Be2SnGeAs4 (I-4), -1% biaxial strain in the (001) plane / mBEEF / calculated E_g: 1.0 eV
tetragonal SrC2 (I4/mmm), +2.4% biaxial strain in the (110) plane / PBEsol0 / calculated E_g: 3.7 eV
Hf-Pt-Ni compound HfPtNi2 (#123), using the HfPtPd2 cell parameters / PBEsol+DMFT / maximum PM-phase persistent d-shell moment: 0.036 Bohr magnetons / maximum equal-time d-shell moment: 1.026 Bohr magnetons / QP mass enhancement: 1.241
GaAlB2N4 (#8), (100) biaxial strain, ε = -2.4% / DFT-r2SCAN / maximum first-shell bond length around nitrogen: 1.873 angstrom / lattice strain Δd/d_0 of the (100) planes: 1.134 %
Ti-In compound Ti2In (#63), (001) biaxial strain, ε = -2.25% / MS-PBEl / volume per atom: 18 Å^3/atom
LaPbO2Br (#107), (001) biaxial strain, ε = +1% / DFT-r2SCAN / energy difference ΔE with respect to the unstrained lattice: 1.677 meV per atom / half-trace of the in-plane stress tensor (compression negative): 1.194 GPa
Gd-Ir-Ga compound GdIr2Ga2 (#139) / DFT-HSE06 (remark: without LO-TO splitting) / highest Γ-point phonon frequency: 260 cm^-1
ZnRh2NiC (P4/mmm) / DFT-HSE06 / wavenumber of the lowest-lying optical phonon at the Brillouin zone centre (negative if imaginary): 105.5 cm^-1
V-Ni compound VNi (#11), uniaxially strained by -0.8% along [010] / DFT-HSE06 / mean density of states in a window of roughly ±0.2 eV centred on E_F: 0.780 states/eV per atom / avg. Fermi velocity v_F: 3.777 10⁵ m/s / energy difference ΔE with respect to the unstrained lattice: 0.725 meV per atom / uniaxial stress (tension positive): -2.526 GPa
ZrPtPdZn (Imm2) / HSEsol / calculated E_g: 0.0 eV
ZnSiAs2 (#160), external pressure of 1.5 GPa / DFT-HSE06 / mean density of states in a window of roughly ±0.2 eV centred on E_F: 0.040 states/eV per atom
barium silver phosphide Ba2AgP (#166), using the Ba2AgAs cell parameters / DFT-r2SCAN / calculated E_g: 1.0 eV
cuprite (Cu2O), uniaxially strained by +1.5% along [110] / PET-OMat-S (machine-learned potential) / energy difference ΔE with respect to the unstrained lattice: -0.451 meV per atom / uniaxial stress (tension positive): -0.204 GPa
WO2Cl2 (#26) / DFT-r2SCAN (remark: doubtful: it includes the strain energy of another functional's geometry) / ΔE_f: -1.8 eV atom⁻¹; vs measured: WO2Cl2 (phase not stated): formation enthalpy = -791 kJ/mol (single crystal)
ordered Sc0.2In0.8N (#119) / DFT-r2SCAN (remark: without LO-TO splitting) / highest Γ-point phonon frequency: 627 cm^-1
BaGa4Al3 (P4/mmm) / vdW-DF-C09 / ΔE_f: -0.3 eV atom⁻¹
calcium gallium oxide Ca3Ga2O6 (#139), external pressure of 9 GPa / MACE-MPA-0 (machine-learned potential) / volume per atom: 12 Å^3/atom
sodium lithium telluride NaLiTe (#129) / mBEEF / electron band mass: 0.45 m0
Na2CdCl2Br2 (I4/mmm) / SOGGA / volume per atom: 28 Å^3/atom
Ti2SnO6 (P-31m) / DFT-HSE06 / calculated minimum vertical band gap: 4.032 eV
Al4PAs2Sb (#121), uniaxially strained by +2% along [100] / PET-OMat-S (machine-learned potential) (remark: without LO-TO splitting) / highest Γ-point phonon frequency: 390 cm^-1
Ta-Ru-Pt compound TaRuPt4 (#216) / AM05 / total magnetic moment per atom: 0.2 μB per atom
Mg-Nb-Rh compound MgNb2Rh3 (#123) / DFT-PBEsol / volume per atom: 15 Å^3/atom
NiCo2SiGe (#187) / DFT-r2SCAN / volume per atom: 12 Å^3/atom
Pb3ZnSTe3 (#160) / evGW0@r2SCAN / calculated E_g: 1.4 eV
Co3GaAl2 (P4/mmm) / DFT-r2SCAN / ΔE_f: -0.4 eV atom⁻¹
Ti5Mo (P-3m1) / r2SCAN+SOC / mean density of states in a window of roughly ±0.2 eV centred on E_F: 1.805 states/eV per atom
Pb2GeSSe2 (#107) / MACE-MPA-0 (machine-learned potential) / volume per atom: 28 Å^3/atom
Ba-Pt-Zn compound BaPt2Zn2 (#139), external pressure of 3 GPa / CHGNet 0.3.0 (machine-learned potential) / wavenumber of the lowest-lying optical phonon at the Brillouin zone centre (negative if imaginary): 32.45 cm^-1
double perovskite Ba2LuNbO6 / HISS+SOC (remark: without LO-TO splitting) / highest Γ-point phonon frequency: 848 cm^-1
Sr2AuO2Cl (#166) / DFT-r2SCAN / volume per atom: 22 Å^3/atom
BeZnGe2As4 (#82), +6.75% shear, axes [100] and [001] / DFT-r2SCAN (remark: without LO-TO splitting) / highest Γ-point phonon frequency: 528 cm^-1